A vacancy of O in monoclinic ZrO2 in P21/c (charge -1, spin 1/2, on the O site with 4 Zr at a mean 2.21 Å, about C1 symmetry, nucleus: Zr with 6 O at 2.03 to 2.32 Å, 3.31 Å from the atom with the most spin) was studied in r2SCAN on HSE06 geometries (remark: hardly checked against measurements for such a metal; much of the isotropic part may be the PAW potential's error; the isotropic part is numerically unsure by about 3 MHz; the orbital term is left out, and may be large; the isotropic part lacks core polarization; in a test radical the isotropic part was over 25% off the all-electron value), where its isotropic ⁹¹Zr hyperfine coupling a equals 10.4 MHz.
A vacancy of O in HfZrO4 in Pc (polar orthorhombic phase, Hf and Zr in alternate (001) planes, charge +1, spin 1/2, on the O site with 1 Hf and 2 Zr at a mean 2.11 Å, about C1 symmetry, nucleus: Zr with 6 O at 2.10 to 2.22 Å, with the most spin) was studied in DD-PBE0 on HSE06 geometries (remark: the isotropic part is numerically unsure by about 3 MHz; the isotropic part lacks core polarization), where its isotropic ⁹¹Zr hyperfine coupling a equals -117 MHz.